At the MACE-MPA-0 (machine-learned potential) level, a Ba(Y) center in perovskite YGaO₃ (#62) (1 in 8) shows a substitution energy E_sub of 4.3 eV.
According to MACE-MPA-0 (machine-learned potential), a Ga(Bi) center in BiTaO₄ (#30) (1 in 4) has a substitution energy E_sub of -0.4 eV.
According to DFT (PBEsol), a Pb(Ga) center in Pd₇GaAs₂ (#139) (1 in 5) has a substitution energy E_sub of 1.0 eV.
According to DFT (PBEsol), Bi substituting for Cr in Fr2CrSe2 (Ibam) (1 in 6) has a substitution energy E_sub of 0.5 eV.
At the r2SCAN meta-GGA level, a Si(In) center (6-fold site) in brownmillerite Ba₂In₂O₅ (1 in 8) shows a substitution energy E_sub of -1.6 eV.
According to HSE06 hybrid DFT, an In(Ga) center (site 2 of 3) in La₂Rh₃CuGa₄ (#115) (1 in 16) has a substitution energy E_sub of 0.5 eV.
According to DFT (PBEsol), an Al(In) center (site 1 of 8) in In₄P₃Sb (#1) (1 in 16) has a substitution energy E_sub of -0.4 eV.
According to DFT (PBEsol), a Cu(Al) center in Ta₂AlC MAX phase (1 in 8) has a substitution energy E_sub of 1.1 eV.
According to r2SCAN meta-GGA, a Ca(Ba) center (9-fold site) in Ba₅V₅O₁₄ (#164) (1 in 5) has a substitution energy E_sub of 0.7 eV.
At the r2SCAN+rVV10 level, a Se(N) center (next to 1 Al, 2 Ga and 1 Sc) in ScGa₂AlN₄ (#38) (1 in 16) shows a substitution energy E_sub of 3.3 eV.
At the PET-OMAD-S (machine-learned potential) level, Ge substituting for Ga in ScGaAl (P-6m2) (1 in 12) shows a substitution energy E_sub of 0.1 eV.
At the r2SCAN meta-GGA level, a Zr(Ti) center in NiAs-type TiS (1 in 18) shows a substitution energy E_sub of 0.0 eV.
According to r2SCAN meta-GGA, Hg substituting for In in Mg2La3In (C2/m) (1 in 4) has a substitution energy E_sub of 0.2 eV.
At the r2SCAN+D3(BJ) level, Ta substituting for Nb in Mg3Nb6O11 (P-3m1) (1 in 12) shows a substitution energy E_sub of 0.0 eV.
According to SCAN+rVV10, a Hg(Ag) center in CaAg₂S₂ (#164) (1 in 18) (remark: doubtful: it includes the strain energy of another functional's geometry) has a substitution energy E_sub of 1.2 eV.
At the HSE06 hybrid DFT level, a Nb(Ni) center in gamma-Ni (1 in 27) (remark: doubtful: it includes the strain energy of another functional's geometry) shows a substitution energy E_sub of -1.8 eV.